Calculated properties

NbSn2 (I4/mcm) / TM (remark: doubtful: it includes the strain energy of another functional's geometry) / ΔE relative to Fddd 35.73 meV per atom